Crystal	System	Method	Remark	C-Zr separation at the saddle point (bond formed in the reaction) [angstrom]	Si-F separation at the saddle point (bond formed in the reaction) [angstrom]	Silicon-carbon distance in the transition-state geometry, for the bond that breaks [angstrom]	Lower bound on the imaginary-mode wavenumber of the transition state [1/cm]
fluorinated (-111) facet of m-ZrO2 carrying 18.0 F per square nanometre	ligand transfer F* + Si(CH3)4 → CH3* + SiF(CH3)3, which hands CH3 to a top Zr atom (originally bonded to 5 F and 3 O), 1.33 nm² slab cell	r2SCAN+rVV10	other bonds change too; the starting site has a lower form; the surface is metastable, as it has a lower form	2.28	2.35	2.82	132